First-principles data

Task: estimate the r2SCAN result for Cu$_5$Au$_2$ in C2/m.
Answer: average Bader volume of Cu 11.4 Å³ and average Bader volume of Au 18.1 Å³

Q: What does r2SCAN give for Ti$_2$VRh$_9$ in P4/mmm?
A: The average Bader volume of Ti is 8.9 Å³, the average Bader volume of V is 9.1 Å³ and the average Bader volume of Rh is 15.4 Å³.

Task: estimate the r2SCAN result for Cr4Mn2Ga3C3 in C2/c.
Answer: average Bader volume of Cr 9.6 Å³, average Bader volume of Mn 10.2 Å³, average Bader volume of Ga 16.5 Å³ and average Bader volume of C 9.9 Å³

Q: What does r2SCAN give for Sr2RhHfO6 in Fm-3m?
A: The average Bader volume of Sr is 16.4 Å³, the average Bader volume of Rh is 10.3 Å³, the average Bader volume of Hf is 9.4 Å³ and the average Bader volume of O is 12.7 Å³.

Task: estimate the r2SCAN result for Gd$_2$Ru$_3$Ge$_5$ in Ibam.
Answer: average Bader volume of Gd 17.0 Å³, average Bader volume of Ru 19.0 Å³ and average Bader volume of Ge 17.2 Å³

Q: What does r2SCAN+rVV10 give for K$_2$CuSnCl$_5$ in Cmc2$_1$?
A: The average Bader volume of K is 20.2 Å³, the average Bader volume of Cu is 15.9 Å³, the average Bader volume of Sn is 22.5 Å³ and the average Bader volume of Cl is 30.1 Å³.

Q: What does r2SCAN give for La2CuZnO6 in R-3?
A: The average Bader volume of La is 17.3 Å³, the average Bader volume of Cu is 6.9 Å³, the average Bader volume of Zn is 7.5 Å³ and the average Bader volume of O is 11.4 Å³.

Task: estimate the r2SCAN result for GeSi$_2$S$_6$ in C2/c.
Answer: average Bader volume of Ge 13.0 Å³, average Bader volume of Si 5.9 Å³ and average Bader volume of S 30.2 Å³

Task: estimate the r2SCAN result for Bi$_3$AlO$_6$ in Cmc2$_1$.
Answer: average Bader volume of Bi 18.3 Å³, average Bader volume of Al 3.8 Å³ and average Bader volume of O 15.1 Å³

Task: estimate the r2SCAN result for Ca$_4$ZnAl in P4/mmm.
Answer: average Bader volume of Ca 19.8 Å³, average Bader volume of Zn 53.9 Å³ and average Bader volume of Al 51.2 Å³

Q: What does r2SCAN give for Pd$_8$Au$_3$ in C2/m?
A: The average Bader volume of Pd is 15.0 Å³ and the average Bader volume of Au is 17.2 Å³.

Q: What does r2SCAN give for Zr$_2$Zn$_2$Ga in C2/m?
A: The average Bader volume of Zr is 16.5 Å³, the average Bader volume of Zn is 18.5 Å³ and the average Bader volume of Ga is 19.3 Å³.